* Nb3VS8 (P-6m2): HSE06+D3(BJ) average DOS within approximately ±0.4 eV of the Fermi level 0.237 states/eV per atom, spin polarization P close to the Fermi level -51.41 %, maximum local spin moment 1.144 μB